reaction Sc(Me-amd)Cp2(g) + 5/2 [AlCl3]2(g) + 7 H2(g) → Al3Sc(s) + Al(Me-amd)Cl2(g) + AlCp(g) + CpH(g) + 13 HCl(g), Me-amd: N,N'-dimethylacetamidinate
functional: r2SCAN+rVV10//rev-vdW-DF2
remark: this method missed its lab check, putting depositions too far uphill
ΔE$_{elec}$ of reaction: 18.84 eV
thermodynamic driving force as ΔG of reaction at 200 °C, each gas at 1 bar: 14.69 eV
thermodynamic driving force as ΔG of reaction at 300 °C, each gas at 1 bar: 13.84 eV
thermodynamic driving force as ΔG of reaction at 400 °C, each gas at 1 bar: 13.00 eV

reaction 1/2 AlH3(N(CH3)3)(g) + 1/2 [IrCl3]2(g) → Ir(s) + 1/2 AlCl3(g) + 1/2 N(CH3)3(g) + 3/2 HCl(g)
functional: RPBE//rev-vdW-DF2
remark: this method missed its lab check, putting depositions too far uphill
ΔE$_{elec}$ of reaction: -3.37 eV
thermodynamic driving force as ΔG of reaction at 200 °C, each gas at 1 bar: -4.35 eV
thermodynamic driving force as ΔG of reaction at 300 °C, each gas at 1 bar: -4.55 eV
thermodynamic driving force as ΔG of reaction at 400 °C, each gas at 1 bar: -4.74 eV

reaction Pt(acac)2(g) + 3 SiH2I2(g) → PtSi(s) + 2 CH3C(O)CHCCH2(g) + 2 SiI2(g) + H2(g) + 2 H2O(g) + 2 HI(g), acac: acetylacetonate
functional: RPBE//rev-vdW-DF2
remark: this method missed its lab check, putting depositions too far uphill
ΔE$_{elec}$ of reaction: 4.08 eV
thermodynamic driving force as ΔG of reaction at 200 °C, each gas at 1 bar: -0.08 eV
thermodynamic driving force as ΔG of reaction at 300 °C, each gas at 1 bar: -0.87 eV
thermodynamic driving force as ΔG of reaction at 400 °C, each gas at 1 bar: -1.67 eV

reaction MoO2(acac)2(g) + 3 H2O(g) → Mo(s) + 1/2 C2H4(g) + 9 HCHO(g), acac: acetylacetonate
functional: optB88-vdW//rev-vdW-DF2
remark: this method missed its lab check, putting depositions too far uphill
ΔE$_{elec}$ of reaction: 11.89 eV
thermodynamic driving force as ΔG of reaction at 200 °C, each gas at 1 bar: 6.76 eV
thermodynamic driving force as ΔG of reaction at 300 °C, each gas at 1 bar: 5.86 eV
thermodynamic driving force as ΔG of reaction at 400 °C, each gas at 1 bar: 4.97 eV